transition-state theory on r2SCAN+rVV10 predicts that the reaction Ru(chd)(CO)3 → Ru(chd)(CO)2* + CO (Ru(chd)(CO)3 = tricarbonyl(1,3-cyclohexadiene)ruthenium) at a full inhibitor layer of bis(dimethylamino)dimethylsilane (bound by SiMe2(NMe2)2 + H* → SiC4H12N* + C2H7N; 2.1 per nm²), less one molecule per cell, on amorphous SiO2 with 4.1 OH/nm² (cell footprint 1.45 nm², gas pressure set to 10 Pa) (remark: not checked against measurements; one patch of a glass that a learned potential made; the reference layer relaxed to a lower form; the slab has a lower form; with estimated vibrations) has a log10 of the rate constant of desorption of the gaseous product in s⁻¹ (250 °C) of 11.1 and a log10 of the reaction probability per collision (250 °C) of -13.9.
optB88-vdW//r2SCAN+rVV10 predicts that the reaction Ru(tmm)(CO)3 → C7H5O3Ru* + H* (by C-H scission; Ru(tmm)(CO)3 = tricarbonyl(trimethylenemethane)ruthenium) at a full inhibitor layer of pivalic acid (bound by tBuCOOH → C5H9O2* + ½ H2; 3.8 per nm²) on clean (0001) facet of Ru (1.57 nm² supercell) (remark: not checked against measurements; the inhibitors move aside, over an unknown barrier; the top may be a constrained point on the way into the layer) has a transition-state energy (relative to the separated reactants) of 1.14 eV and a shift of the transition-state energy by the inhibitor (inhibited less uninhibited surface, each at its best site) of 3.86 eV.
HSE06 on r2SCAN geometries predicts that Sb-substituted Si3Ge (P-4m2, 4.17% of the Si sublattice, dopant concentration 1.5×10²¹ cm⁻³) (ordered alloy, periodic array of neutral dopants, site beside 2 Si and 2 Ge, at the undoped r2SCAN lattice, site symmetry mm2, no spin-orbit coupling) (remark: not checked against measurements) has a computed band gap of the undoped host of 0.905 eV.
rev-vdW-DF2//r2SCAN+rVV10 gives the reaction [C2H5S]* + Mo(CO)6 → [C2H5S]Mo(CO)5* + CO at a full inhibitor layer of ethanethiol (bound by EtSH → C2H5S* + ½ H2; 5.9 per nm²), less one molecule per cell, on clean (110) facet of Mo (1.54 nm² supercell) (remark: not checked against measurements; the separated products may be too high) a reaction energy (from the separated reactants to the separated products) of -0.17 eV.
PBEsol ΔSCF on r2SCAN+rVV10 geometries gives a C atom (in C4H10AlO; bonded to 3 H and C; one of 2 alike) of reacted AlMe2(OiPr) (split into C4H10AlO (on Al and O) and CH3 (on Al)) on bare α-Al2O3(0001) (coverage 0.73 per nm²) (remark: its lab check passed, but had no case like this; other products may be lower) a core-level C 1s binding energy (from the vacuum level of the adsorbate-free surface, calibrated to one measured line) of 290.08 eV.
DFT-r2SCAN gives Si-substituted β-Ga2O3 (C2/m, Si on Ga sites, Si/(Si+Ga) = 4.17 at.%, 1.6×10²¹ cm⁻³) (charge-neutral periodic doping, site bonded to 4 oxygen atoms, cell fixed to the undoped r2SCAN lattice, dopant site symmetry m, no spin-orbit interaction) (remark: not checked against measurements) a Fermi level above the conduction band edge of 1.343 eV.
r2SCAN+rVV10 predicts that polar orthorhombic (Pca21) Hf0.5Zr0.5O2 with La on 6.25% of the cation sites and compensating vacancies on 1.56% of the O sites (stress-free, one quasi-random Hf15Zr15La2O63 cell, single domain, axis 1 the long one and 3 along the polarization as counted from fluorite) has a clamped-ion piezoelectric constant e33 of 0.60 C/m², an internal-strain part of the piezoelectric constant e33 of -2.13 C/m² and a clamped-ion elastic constant C33 of 421 GPa.
DFT-r2SCAN predicts that an O atom (bonded to 1 In and 3 Ga; 2.50 Å from the defect) at an O vacancy holding one H (charge -1; as H on metal; the missing O was bonded to 1 In and 2 Ga; nearest metals Ga at 1.9 Å, Ga at 2.0 Å, In at 2.2 Å, In at 3.1 Å and Ga at 3.2 Å) in amorphous indium gallium oxide with an atomic In:Ga ratio of 1:1 (remark: not checked against measurements; a learned potential made the glass; it may ionize in a larger cell; metals trap two of the electrons, and in HSE06 such forms are almost never as stable as charge +1; without the cell's charged background, about 0.2 eV higher per unit of positive charge; with the core hole its sign may differ) has an initial-state O 1s binding-energy shift (relative to its element's mean in the defect-free film) of 0.32 eV and an initial-state O 1s binding-energy shift (relative to the same atom without the defect) of 0.23 eV.